First-principles data

Task: estimate the DD-PBE0 on HSE06 geometries result for Co incorporated on the Y sublattice (Co_Y) in cubic Y2O3 (charge +2, spin 3, on the Y site with 6 O at a mean 2.28 Å, about C1 symmetry, nucleus: Y with 6 O at 2.20 to 2.45 Å, 3.81 Å from the atom with the most spin) (remark: hardly checked against measurements for such a metal; a lower, rearranged state exists; the isotropic part lacks core polarization).
Answer: ⁸⁹Y isotropic hyperfine coupling constant 1.14 MHz and Y-89 axial HFCC b (A∥ = a_iso + 2b) -0.19 MHz

Task: estimate the DD-PBE0 on HSE06 geometries result for Nb on Zr's site next to Y on Zr's site in monoclinic ZrO2 (space group P21/c) (charge -1, spin 1/2, about C1 symmetry, nucleus: Y with 7 O at 2.18 to 2.37 Å, part of the defect, 3.33 Å from the atom with the most spin) (remark: hardly checked against measurements for such a metal; the isotropic part lacks core polarization).
Answer: ⁸⁹Y isotropic hyperfine coupling constant -1.59 MHz and Y-89 axial HFCC b (A∥ = a_iso + 2b) -0.17 MHz